r2SCAN+rVV10 gives a surface Hf atom (bonded to 5 O and N, and to C of the adsorbate; 1.3 Å below the adsorbate-free surface's top heavy atom) beside intact adsorbed CO on aminated monoclinic HfO2(001), with 3.8 bridging NH2 and 3.8 bridging OH per nm² (coverage 0.95 per nm²) (remark: the surface is metastable, as it has a lower form) a shortest Hf-O bond distance of 2.00 Å, a largest bond length d(Hf–O) of 2.22 Å, a r(Hf-N) of 2.22 Å and a substrate–adsorbate bond distance d(Hf–C) of 2.50 Å.